First-principles data

DFT-r2SCAN gives Ni-B metallic glass (37 at.% B, balance Ni) (remark: a learned potential made the glass) a modulus of elasticity in tension of 159.680 GPa.

DFT-r2SCAN predicts that Ti-Ni-Zr metallic glass (37 at.% Ni and 15 at.% Zr, balance Ti) (remark: a learned potential made the glass; the density missed its lab check) has a modulus of elasticity in tension of 87.344 GPa, a mean coordination by solid-angle shells of 12.407 and a mean bond length by solid-angle shells of 2.807 Å.

DFT-r2SCAN predicts that Fe-B-Zr metallic glass (12 at.% B and 11 at.% Zr, balance Fe) (remark: a learned potential made the glass; the density missed its lab check) has a modulus of elasticity in tension of 126.824 GPa, a mean coordination by solid-angle shells of 12.170 and a mean bond length by solid-angle shells of 2.592 Å.

DFT-r2SCAN predicts that GaZnTi2 (space group P4/mmm) has a modulus of elasticity in tension of 184 GPa and a universal anisotropic index of 0.97.